Simulation summary

Formula & Symmetry & System & Functional & Remark & Result \\
\hline
fourth transition state in the aqueous cleavage of the Si-N bond of SiF3-N(SiH3)2 (a cluster model of silicon nitride) by F⁻ with NH4⁺ & - & 3 further explicit waters, etchant at 1 mol/L, its parts already together, associative path; at this point: 2 H transfers & ωB97M-V/SMD//B3LYP-D4 & - & Wiberg bond order between the central Si and the leaving N 0.38; intrinsic atomic orbital partial charge on the central silicon atom 1.96 e; leaving-nitrogen IAO charge -1.09 e \\
InAs:O (F-43m, N_O = 6.6×10²⁰ cm⁻³, 3.7% of As sites) & - & periodic supercell, dopant charge state q = 0, undoped r2SCAN+rVV10 cell parameters, site point group -43m & r²SCAN & not checked against measurements & mean bond distance between the oxygen atom and its first neighbours 2.336 Å; displacement of the O atom from its ideal lattice site 0.00 Å; mean radius R$_{1}$ of the replaced atom's first coordination shell in the dopant-free host 2.634 Å \\
NbSi$_{2}$ & P6$_{2}$22 & freestanding 0.84-nm-diameter nanowire oriented along the [2$\bar{1}$$\bar{1}$0] direction, 18 atoms per unit cell, composition Nb$_{6}$Si$_{12}$ & r²SCAN & partly reconstructed from the ideal cut & electronic density of states at the Fermi energy, N(E$_{F}$) 0.353 states/(eV atom) \\
IrTiGe & Pnma & r²SCAN geometry, b < a < c setting & r²SCAN & - & Sharvin conductance per unit area through the (111) plane 0.422 ×10¹⁵ S/m² \\
pristine Ru(0001) & - & HfCl4 adsorbed on a full inhibitor layer of iodoethane (bound by EtI → C2H4* + I* + ½ H2; 2.5 per nm²), surface cell area 1.57 nm² & r2SCAN+rVV10 & not checked against measurements; the inhibitors move aside, over an unknown barrier & molecular E$_{ads}$, negative for exothermic adsorption -0.58 eV \\
Os & P6$_{3}$/mmc & glide on (0001) with slip vector 1/3[1$\bar{1}$00], 2% biaxial tensile strain in the plane & LDA on r2SCAN geometries & not checked against measurements & unstable SFE with out-of-plane relaxation only 1421 mJ/m²; generalized stacking fault energy (GSFE) at the end of the slip path, relaxed only normal to the fault plane 894 mJ/m² \\
gas-phase reaction GeH3(NiPr2) → GeH2 + HNiPr2 & - & - & r2SCAN-D4//PBE0-D3(BJ) & not checked against measurements & H$_{TS}$ − H$_{reactants}$ at 298 K, single step 191.3 kJ/mol \\
hydroxylated α-Al2O3(0001), with 15.3 bridging OH per nm² & - & reaction O-H* + ZnEt2 → O-ZnEt* + C2H6 (first ligand exchange), 1.37 nm² cell & HSE06-D3(BJ)//r2SCAN+rVV10 & r2SCAN+rVV10 missed its lab check on barriers & activation energy from the adsorbed state 0.76 eV; TS energy vs. separated reactants -0.24 eV; reverse barrier from the adsorbed products 1.78 eV; E$_{a}$,overall incl. desorption (largest energy increase from any state to a later one) 0.76 eV \\
Al$_{3}$Ni$_{2}$ & P$\bar{3}$m1 & nickel-on-aluminum antisite, Wyckoff site with 2 equivalent positions per conventional cell, oriented site-symmetry symbol 3m. & r²SCAN & - & relaxation volume in a 135-site supercell -3.5 Å³; net atomic charge of antisite Ni from Bader analysis -0.55 e \\
ZrO$_{2}$ in the polar orthorhombic Pca2_1 structure with Y replacing 12.5% and Ge replacing 6.25% of the cations, charge-balanced by vacancies on 3.12% of the O sites & - & σ = 0, single SQS configuration, Zr$_{26}$Y$_{4}$Ge$_{2}$O$_{62}$ & HSE & not checked against measurements; the polar phase is strongly distorted & computed bandgap (counting any defect levels) 5.37 eV \\
EtOH adsorbed on Si(100)-(2×1), with one NH2 and one H on each dimer, and every NH2 on the same side of the row & - & associative (non-dissociative) adsorption at 0.85 nm⁻² & r2SCAN+rVV10 & - & net atoms-in-molecules (Bader) charge on the adsorbate -0.05 e; shift in the local vacuum level above the surface upon adsorption -0.05 eV \\
baddeleyite-type HfO$_{2}$ & - & missing hafnium atom, charge +1, spin 1/2, about C1 symmetry, nucleus: Hf with 7 O at 2.01 to 2.36 Å, 2.1 Å from the atom with the most spin & PBEsol on HSE06 geometries & a lower, rearranged state exists; the state is in doubt; the isotropic part lacks core polarization & A$_{iso}$(¹⁷⁷Hf) -23.0 MHz; dipolar ¹⁷⁷Hf hyperfine coupling constant T (A∥ = a$_{iso}$ + 2T) 1.72 MHz \\
TiSrO$_{3}$ & Pm$\bar{3}$m & cubic perovskite structure, in tension along [100], other stresses relaxed & r²SCAN & in r2SCAN the structure is unstable, or nearly so, even before it's strained & transverse strain perpendicular to the loading direction and to [010] at 15% tensile strain -2.6 %; transverse strain perpendicular to the loading direction and to [010] at 17.5% tensile strain -2.9 %; transverse strain perpendicular to the loading direction and to [010] at 20% tensile strain -3.2 %; transverse strain perpendicular to the loading direction and to [010] at 22.5% tensile strain -3.4 %; transverse strain perpendicular to the loading direction and to [010] at 25% tensile strain -3.6 %; transverse strain perpendicular to the loading direction and to [010] at 27.5% tensile strain -3.8 % \\
a-SiO$_{2}$ with an OH site density of 4.1 sites/nm² & - & MoCl5 adsorbed on a full inhibitor layer of butanoic acid (bound by nPrCOOH + OH* → C4H7O2* + H2O; 3.4 per nm²), surface cell area 1.45 nm² & transition-state theory on rev-vdW-DF2//r2SCAN+rVV10 & not checked against measurements; one patch of a glass that a learned potential made; the slab has a lower form; with estimated vibrations & Arrhenius activation energy for molecular desorption (400 °C) 1.04 eV; common logarithm of k$_{des}$ in s⁻¹ for the molecularly adsorbed species leaving intact at 250 °C 7.5; common logarithm of k$_{des}$ in s⁻¹ for the molecularly adsorbed species leaving intact at 400 °C 9.8; common logarithm of k$_{des}$ in s⁻¹ for the molecularly adsorbed species leaving intact at 550 °C 11.2 \\
bare Mo(110) surface & - & surface Mo atom (bonded to 10 Mo, and to 2 C and Co of the adsorbate; 0.2 Å above the adsorbate-free surface's top heavy atom) beside intact adsorbed CoCp2, adsorbed at an areal density of 0.89/nm² & r2SCAN+rVV10 & partly dissociated, with a bond stretched by over 18% & lower end of the Mo–Mo bond-length range 2.68 Å; max. Mo-Mo bond distance 3.20 Å; length of the shortest molybdenum–carbon bond to the adsorbate 2.24 Å; length of the longest molybdenum–carbon bond to the adsorbed species 2.43 Å; d(Mo–Co_ads) 3.02 Å \\
Si$_{3}$N$_{4}$ & P6$_{3}$/m & structure type β-Si$_{3}$N$_{4}$, shear loading on (10$\bar{1}$0) parallel to [$\bar{1}$2$\bar{1}$0], other σ$_{ij}$ = 0 & r²SCAN & past the peak, where the crystal may have given way & separation of the silicon–nitrogen neighbours most extended by the load when sheared to 27.1% strain 1.816 Å \\
Bi at the Σ3 (112)[1-10] symmetric tilt grain boundary in fcc Cu & - & substituting on the most compressed Cu site, one solute atom per 0.63 nm² & r²SCAN & this method missed its lab check & solute binding energy relative to a substitutional site in bulk Cu, negative if bound 0.25 eV \\
Be-doped rock-salt MgO (3 Be replacing Mg in 16 formula units) & - & one quasi-random realization, no residual stress & GGA-PBEsol & not checked against measurements & formation energy from 0.812 MgO (rock salt) + 0.188 BeO (wurtzite) 248.1 meV per formula unit \\
water-induced Si–F scission in Si(OH)$_{3}$-F under aqueous conditions & - & associative pathway in pure water, 3 extra explicit H2O & DLPNO-CCSD(T)/CBS//B3LYP-D4 plus ωB97M-V/SMD solvation & this method missed its lab check & ΔG of the reactant complex vs. separated reactants (25 °C) 10.7 kJ/mol; relative Gibbs free energy of TS1 (Si-O bond forming and 2 H transfers, 25 °C, separated reactants set to zero) 70.9 kJ/mol; ΔG(INT) vs. separated reactants (adduct, 25 °C) 55.9 kJ/mol; Gibbs free energy of TS2 (Si–F bond cleavage) relative to the separated reactants at 25 °C 88.1 kJ/mol; ΔG of the product complex vs. separated reactants (25 °C) 35.7 kJ/mol \\
reaction SiClF$_{2}$(a) → SiClF(a) + F(a) on δ-Ni$_{2}$Si(100), Ni termination, b < a < c axis convention & - & - & harmonic transition-state theory on r2SCAN+rVV10//rev-vdW-DF2 & the same calculation in rev-vdW-DF2 missed its lab check on barriers & decadic logarithm of the forward rate coefficient in s⁻¹ at 200 °C 0.9; decadic logarithm of the forward rate coefficient in s⁻¹ at 300 °C 3.0; decadic logarithm of the forward rate coefficient in s⁻¹ at 400 °C 4.4; log10 of the reverse rate constant in s⁻¹ at 300 °C, per site at unit coverages 8.5 \\
Ti$_{3}$SiC$_{2}$ & P6$_{3}$/mmc & cobalt diffusing by the vacancy mechanism, substituting for Si, as a complex with a vacant Si site & PBEsol on r2SCAN geometries & not checked against measurements; a lower path may be missing; activation energies built on it missed their lab check & in-plane migration barrier, (001) plane 0.89 eV; energy of the highest solute–vacancy exchange transition state above the lowest-energy solute–vacancy pair 0.55 eV \\
N at the Σ5 (001) twist grain boundary in fcc Ir & - & solute coverage of one atom per 0.74 nm² & r²SCAN & only its sign was checked against measurements & Rice-Wang strengthening energy per solute atom (positive = strengthening, negative = embrittling), solute left at its as-cleaved site -2.11 eV; work of separation with solute minus that without, per area (solute not moved to another surface site after cleavage) -0.46 J/m2 \\
reaction H$_{3}$PO$_{4}$ + In(OH)$_{2}$(SbH$_{2}$)(H$_{2}$O) → P(O)(OH)$_{2}$(OIn(OH)$_{2}$(H$_{2}$O)) + SbH$_{3}$ in aqueous solution & - & solutes in molecular (undissociated) form, 1 M in pure water, implicit solvation only & DLPNO-CCSD(T)/CBS//B3LYP-D4 plus ωB97M-V/SMD solvation & checked against only a few measurements & Gibbs free energy of reaction at 25 °C 10.4 kJ/mol \\
H$_{3}$O⁺-assisted cleavage of the Si–N bond of Si(OH)$_{3}$-NH$_{2}$ (a Si3N4 model cluster) by H$_{3}$PO$_{4}$ in water & - & 3 extra explicit H2O, [preassociated etchant] = 1 M, associative mechanism & ωB97M-V/SMD//B3LYP-D4 & this method missed its lab check; the change with temperature is unreliable; ωB97M-V's Si-N barriers are far below those from measured etch rates & Gibbs free energy barrier at 80 °C (largest rise from the reactants or any preceding minimum) 22.5 kJ/mol; log10(k$_{Eyring}$/s⁻¹) per bond at 80 °C with 1 mol/L pre-associated etchant 9.5; Gibbs free energy barrier at 160 °C (largest rise from the reactants or any preceding minimum) 21.4 kJ/mol; log10(k$_{Eyring}$/s⁻¹) per bond at 160 °C with 1 mol/L pre-associated etchant 10.4 \\